At the r2SCAN level, Sr2MnO4 (space group I4/mmm) (temperature: 300) (remark: without scattering by spins) shows a maximum directional lattice thermal conductivity at room temperature from the Boltzmann transport equation with r2SCAN of 12.04 W/(m K), an isotropic average of the lattice thermal conductivity tensor at room temperature without isotopic disorder (phonon Boltzmann equation, r2SCAN meta-GGA) of 10.68 W/(m K), a phononic thermal conductivity κ_ph parallel to the crystallographic a axis at room temperature from the BTE at the r2SCAN level of 12.04 W/(m K), a r2SCAN lattice thermal conductivity κ_L in the b direction at room temperature from the phonon Boltzmann equation of 12.04 W/(m K) and a r2SCAN BTE lattice thermal conductivity along c at room temperature of 7.84 W/(m K).
According to r2SCAN, CrO2Sn (space group R-3m) (temperature: 300) (remark: without scattering by electrons or spins; metallic, and in good metals electrons carry most of the heat; the lattice part leaves out scattering by electrons, so may be too high) has a maximum directional lattice thermal conductivity at room temperature from the Boltzmann transport equation with r2SCAN of 29.89 W/(m K), an isotropic average of the lattice thermal conductivity tensor at room temperature without isotopic disorder (phonon Boltzmann equation, r2SCAN meta-GGA) of 23.85 W/(m K), a phononic thermal conductivity κ_ph parallel to the crystallographic a axis at room temperature from the BTE at the r2SCAN level of 29.89 W/(m K), a r2SCAN lattice thermal conductivity κ_L in the b direction at room temperature from the phonon Boltzmann equation of 29.89 W/(m K) and a r2SCAN BTE lattice thermal conductivity along c at room temperature of 10.53 W/(m K).
At the r2SCAN level, AsCuIn2Te2 (space group I-4m2) (temperature: 300) (remark: without scattering by electrons) shows a maximum directional lattice thermal conductivity at room temperature from the Boltzmann transport equation with r2SCAN of 9.75 W/(m K), an isotropic average of the lattice thermal conductivity tensor at room temperature without isotopic disorder (phonon Boltzmann equation, r2SCAN meta-GGA) of 8.84 W/(m K), a phononic thermal conductivity κ_ph parallel to the crystallographic a axis at room temperature from the BTE at the r2SCAN level of 9.75 W/(m K), a r2SCAN lattice thermal conductivity κ_L in the b direction at room temperature from the phonon Boltzmann equation of 9.75 W/(m K) and a r2SCAN BTE lattice thermal conductivity along c at room temperature of 6.75 W/(m K).